{"compound": "MgSc", "space_group": "P4/nmm", "method": "r²SCAN", "total magnetic moment per atom [μ_B/atom]": 0.24}
{"compound": "Ni₂LaSrP₂", "space_group": "P-3m1", "method": "r²SCAN", "small-sphere absorption in water over the 400–700 nm range [μm²/μm³]": 22, "small-sphere absorption in water over the 700–1350 nm range [μm²/μm³]": 8.5}
{"compound": "KMgCoCl5", "space_group": "C2/c", "method": "r2SCAN+U+rVV10", "⟨q_Bader⟩(K) [e]": 0.87, "⟨q_Bader⟩(Mg) [e]": 1.74, "⟨q_Bader⟩(Co) [e]": 1.24, "⟨q_Bader⟩(Cl) [e]": -0.77}
{"compound": "PdLaSrGe₂", "space_group": "C2/m", "method": "r²SCAN", "unscreened Drude plasma energy [eV]": 2.43, "smallest principal Drude plasma energy ħω_p [eV]": 1.82, "position of the lowest plasmon resonance [eV]": 12.80, "solar absorptance αs (opaque) [%]": 54, "visible light transmission (VLT) through a 10 nm film [%]": 34, "width of the hyperbolic frequency range [eV]": 0.00}
{"compound": "Al₃Pd₄Ca", "space_group": "R-3m", "method": "r²SCAN", "average Bader volume per Ca atom [Å^3]": 13.7, "average Bader volume per Pd atom [Å^3]": 24.5, "average Bader volume per Al atom [Å^3]": 7.9}
{"compound": "ZnRu₄Nb₃", "space_group": "P4/mmm", "method": "r²SCAN", "CIE L*": 82, "a* (CIELAB colour)": -2, "CIE 1976 b* coordinate": 1, "C* value in CIELAB color space": 3}
{"compound": "Al₅HfSc₄", "space_group": "P4/mmm", "method": "r²SCAN", "average Bader volume per Sc atom [Å^3]": 12.8, "average Bader volume per Hf atom [Å^3]": 18.1, "average Bader volume per Al atom [Å^3]": 24.5}
{"compound": "Ga₂AuPdSr", "space_group": "I-4m2", "method": "r²SCAN", "Ga 4p PDOS per atom integrated over occupied states": 2.4, "Ga 4p-band center vs. EF (occupied states) [eV]": -2.85}
{"compound": "Tl3PaS4", "space_group": "Cmmm", "method": "r2SCAN+rVV10", "closest Pa–S contact distance [Å]": 2.55, "closest Tl–S contact distance [Å]": 3.08}
{"compound": "InScAg₂S₄", "space_group": "I-4", "method": "r²SCAN", "S 3p PDOS per atom integrated over occupied states": 4.8, "occupied S 3p band center relative to the valence band maximum [eV]": -2.47}
{"compound": "PaSmSe₄", "space_group": "C2/m", "method": "r2SCAN+rVV10 shifted to the HSE06 gap", "static index of refraction (electronic only)": 2.60, "optical permittivity ε_opt": 6.75, "refractive index n (λ = 589 nm)": 2.96, "long-wavelength Δn": 0.375, "birefringence at a wavelength of 589 nm": 0.603, "lowest photon energy with direct absorption coefficient α_dir ≥ 1 μm⁻¹ [eV]": 2.18}
{"compound": "IrRhV", "space_group": "Cmcm", "method": "r²SCAN", "V 3d contribution to N(EF) in states per eV per V atom": 1.10, "Rh 4d contribution to N(EF) in states per eV per Rh atom": 0.87, "Ir 5d contribution to N(EF) in states per eV per Ir atom": 0.66}
{"compound": "LaGaTe2", "space_group": "R-3m", "method": "r2SCAN+rVV10", "hole eff. mass (ab plane) [mₑ]": 0.20, "hole effective mass along [001] [mₑ]": 0.32}
{"compound": "PaYLi₂Se₄", "space_group": "P2/m", "method": "r²SCAN", "closest Li–Se contact distance [Å]": 2.79, "closest Y–Se contact distance [Å]": 2.87, "closest Pa–Se contact distance [Å]": 2.91}
{"compound": "MgZr12Al3", "space_group": "P4/mmm", "method": "r²SCAN", "interband ε2 at 3 eV": 16, "interband ε2 at 5 eV": 5.9}
{"compound": "Al₂La₅Ge₂", "space_group": "Cmce", "method": "r²SCAN", "unscreened Drude plasma energy [eV]": 1.90, "smallest principal Drude plasma energy ħω_p [eV]": 0.85, "position of the lowest plasmon resonance [eV]": 12.45, "solar absorptance αs (opaque) [%]": 47, "visible light transmission (VLT) through a 10 nm film [%]": 28, "width of the hyperbolic frequency range [eV]": 0.00}